Computed values

| Compound | Space group | System | Theory | Remark | E<sub>vac</sub> − E<sub>F</sub> [eV] | measured |
|---|---|---|---|---|---|---|
| zinc blende tantalum(IV) carbide(110) slab | - | 17.0 Å film | r2SCAN+rVV10 | - | 4.19 | TaC (Fm-3m): work function = 3.93 eV (298 K) |
| PtNiGeSi(100) slab | No. 31 | 3.5 Å film | LDA | - | 5.00 | - |
| C54 titanium digermanide(010) slab | - | 10.7 Å film | PBEsol | - | 4.61 | - |
| L10 PdPt | P4/mmm | (101) surface, 9.0 Å film | PBEsol | - | 5.60 | - |
| TaNbN | P4/nmm | (100) surface, 7.8 Å film | PBEsol | - | 3.73 | - |
| CoNiSbI(11-20) slab | No. 156 | 3.9 Å film | PBE | - | 4.11 | - |
| molybdenum chromium silicide MoCr<sub>2</sub>Si<sub>6</sub> | No. 21 | (001) slab, 19.3 Å film | LDA | doubtful | 4.48 | - |
| platinum telluride PtTe | No. 166 | 2D form, 1 layer | r2SCAN+D3(BJ) | - | 4.72 | - |
| FeCl2 | P42/mnm | (100) surface, 5.9 Å film | PBE | not the ground state | 5.58 | - |
| tantalum niobium phosphide Ta<sub>2</sub>NbP<sub>3</sub> | - | (10-10) slab, about 10 Å thick ({11-20} on the underlying hexagonal axes), with W for the outermost Ta | optB86b-vdW | - | 4.77 | - |
| ZrSi2 | Cmcm | (001) surface, 5.5 Å film | PBEsol | - | 4.34 | ZrSi2 (Cmcm): work function = 3.95 eV |
| intermetallic YPtCd(110) slab | No. 107 | 12.9 Å film | PBEsol | - | 3.87 | - |
| titanium molybdenum silicide TiMoSi<sub>2</sub> | No. 31 | (100) slab, 5.9 Å film | PBEsol | - | 4.52 | - |
| NaCrSSe | R3m | (11-20) surface, 3.7 Å film | LDA | - | 4.12 | - |
| Ta2NbSi6 | C222 | (001) surface, 6.6 Å film | rev-vdW-DF2 | - | 4.55 | - |
| tantalum niobium nitride Ta<sub>2</sub>NbN<sub>3</sub> | No. 189 | (10-10) slab, 18.0 Å film | PBEsol | - | 4.70 | - |